an As vacancy near the interface of HfO2 on GaAs(110), 7.1 Å into the GaAs from interface 1, the upper (110) face of GaAs against HfO2, at a site bonded to 4 Ga
functional: TASK
remark: one site in one model; a metastable level in HSE06; the same calculation in HSE06 missed its lab check
+1/0 CTL relative to the GaAs VBM: 0.60 eV
0/-1 CTL relative to the GaAs VBM: 0.56 eV

the reaction Ru(PhEt)(chd)* → Ru(chd)* + PhEt* on Ru(10-15) precovered with 11.8 H per nm², 1.69 nm² cell, PhEt: ethylbenzene, chd: 1,3-cyclohexadiene
functional: RPBE//rev-vdW-DF2
remark: the barrier may be too high, as the path starts above the reactants' lowest state; the clean surface's value is doubtful
ΔΔE_TS (covered − clean, each vs. gas phase): 2.37 eV

Si(111), with one H on each top Si atom, then modified (added HF: 1.7 per nm²), recoil ejection of F from the surface, kick along the outward normal to the F atom, which has 1 F-Si bond to the surface and lies 0.10 Å below the highest atom, 1.15 nm² cell at 0 K, one trajectory after a recoil of 4.324 eV, the departing fragment being the kicked atoms with any ligands that hung on them, less any that have broken away
functional: r2SCAN molecular dynamics
remark: may be off, as the trajectory didn't conserve energy well
inward force on the departing fragment at 8.28 fs: 2.64 eV/Å
inward force on the departing fragment at 17.27 fs: 3.73 eV/Å
inward force on the departing fragment at 35.27 fs: 1.44 eV/Å
inward force on the departing fragment at 56.27 fs: 2.90 eV/Å
inward force on the departing fragment at 101.27 fs: 2.89 eV/Å
inward force on the departing fragment at 218.27 fs: 1.04 eV/Å

gaseous SrCp, name: (cyclopentadienyl)strontium
functional: binary-encounter-Bethe (BEB) theory on G0W0 levels//ωB97X-D3(BJ)
remark: not checked against measurements
Maxwellian-averaged ionization rate coefficient at an electron temperature of 2 eV: 5.4e-15 m³/s
Maxwellian-averaged ionization rate coefficient at an electron temperature of 3 eV: 1.9e-14 m³/s
Maxwellian-averaged ionization rate coefficient at an electron temperature of 5 eV: 6e-14 m³/s
Maxwellian-averaged ionization rate coefficient at an electron temperature of 10 eV: 1.9e-13 m³/s

O interstitial near the SiO2/GaN(1-100) interface, within the a-SiO2 film, 0.7 Å away from interface no. 1, (2 Ga, 1 Si)-coordinated at net charge +2, (1 Ga, 1 Si)-coordinated at net charge -2
functional: HISS
remark: one site in one model; the same calculation in HSE06 missed its lab check
defect effective U parameter centered on charge state -1: -0.03 eV

diffusion of the interstitial N along the (103)[010] symmetric tilt grain boundary in C11b WSi2
functional: r2SCAN
remark: not checked against measurements
migration activation energy Ea,m parallel to [010]: 0.79 eV
migration activation energy Ea,m parallel to [-301]: 2.19 eV
lowest-direction migration energy relative to bulk: -0.10 eV
migration barrier in the easiest direction minus the bulk's, plus the segregation energy: -1.53 eV

InGaZnO4 quenched into the amorphous state at 270 K ps⁻¹, Zn atom (bonded to 4 O; 2.98 Å from the defect) at an O vacancy with one H 2.7 Å away (charge -1; as H on metal; the missing O was bonded to 1 In, 1 Ga and 1 Zn; the metals nearest to the vacant site are In at 1.3 Å, Ga at 1.6 Å, Zn at 2.7 Å, In at 3.1 Å and Ga at 3.4 Å)
functional: r2SCAN
remark: such values missed their lab check; a learned potential made the glass; metals trap two of the electrons, and in HSE06 such forms are almost never as stable as charge +1
C_Q(⁶⁷Zn): -23.3 MHz
quadrupolar asymmetry: 0.49

amorphous Ga-Zn oxide (Ga:Zn = 1:5), O atom (neighbours Zn at 1.95 Å (which has 4 O), Zn at 1.97 Å (4 O), Zn at 1.99 Å (4 O), Zn at 2.01 Å (4 O); 2.16 Å from the defect) at an O vacancy (charge +2; the missing O was bonded to 4 Zn; nearest metals Zn at 2.1 Å, Zn at 2.4 Å, Zn at 2.5 Å, Zn at 2.5 Å and Zn at 3.0 Å)
functional: r2SCAN ΔSCF
remark: not checked against measurements; a learned potential made the glass; without the cell's charged background, about 0.2 eV higher per unit of positive charge
O 1s core-level binding energy shift relative to the O average in the defect-free film: 0.34 eV